Simulation summary

LAK on r2SCAN geometries gives an H atom (of a hydroxyl; nearest O at 0.964 and 2.24 Å; its O has Zn at 1.94 Å (which has 4 O), Ga at 2.02 Å (5 O)) at interstitial H (charge -1; as a hydroxyl; nearest metals Zn at 2.4 Å, Zn at 2.4 Å, Ga at 2.5 Å, In at 2.9 Å and Ga at 2.9 Å) in low-density non-crystalline InGaZnO4 (mass density 5.53 g/cm³) (remark: such values missed their lab check, which had only other elements; a learned potential made the glass; metals trap two of the electrons, and in HSE06 such forms are almost never as stable as charge +1; includes a lasting rearrangement of the glass) a quadrupole coupling C_Q of ²H of 0.308 MHz and a field-gradient asymmetry η of 0.06.